Calculated properties

stishovite (SiO2), (001)-oriented surface, 9.4 Å thick film by GGA-PBEsol -> conduction band minimum below the vacuum level 4.2 eV; vs observed: SiO2 (phase not stated): electron affinity = 0.9 eV
SnGe2N4 in P21/m, (010) surface, 8.1 Å film by GGA-PBEsol -> conduction band minimum below the vacuum level 5.7 eV
SnSi2Ge3(100) surface in I-4m2, 4.0 Å thick hydrogen-passivated film by GGA-PBEsol -> conduction band minimum below the vacuum level 3.3 eV
HfZrO4(010) surface in Pc, 5.0 Å thick film by GGA-PBEsol -> conduction band minimum below the vacuum level 3.8 eV
1T-SnSe2 in P-3m1, nanosheet, layer number N = 1 by HSEsol -> conduction band minimum below the vacuum level 5.2 eV; vs observed: SnSe2 (P-3m1): electron affinity = 5.18 eV (n-type)
InAlZnO4(11-20) surface in R3m, 6.6 Å thick film by GGA-PBE -> conduction band minimum below the vacuum level 4.5 eV
GeSiO4(110) surface in C2221, 10.0 Å thick film by GGA-PBE -> conduction band minimum below the vacuum level 4.6 eV
SiC(10-10) surface in P63/mmc, 4.9 Å thick film by GGA-PBEsol -> conduction band minimum below the vacuum level 5.8 eV; vs observed: SiC (6H, P63mc): electron affinity = 3.8 eV
MoSSe in Pm, nanosheet, 2-layer by HSE06@PBE (remark: doubtful) -> conduction band minimum below the vacuum level 3.9 eV
Sb2Se2Te in R3m, nanosheet, 3-layer by PBE0@PBE (remark: doubtful: the step to a band edge, which was taken from another method's bands, may not hold here) -> conduction band minimum below the vacuum level 5.1 eV
Zn2STe(11-20) surface in P3m1, 8.1 Å thick film by HSE03 -> conduction band minimum below the vacuum level 3.1 eV
ScAlN2(11-20) surface in R-3m, 6.1 Å thick film by GGA-PBE -> conduction band minimum below the vacuum level 2.5 eV
InGaAlAs3 in P3m1, (11-20) surface, 8.2 Å film by GGA-PBE -> conduction band minimum below the vacuum level 3.8 eV
CdHgSSe(11-20) surface in P3m1, 4.3 Å thick film by GGA-PBE -> conduction band minimum below the vacuum level 4.0 eV
BiS2(001) surface in C2/m, 13.2 Å thick film by PBE0@PBE -> conduction band minimum below the vacuum level 3.2 eV
CdSe, film with its surfaces parallel to the (10-10) planes, thickness ≈ 11 Å, S substituted for the outermost Se by WC -> conduction band minimum below the vacuum level 4.5 eV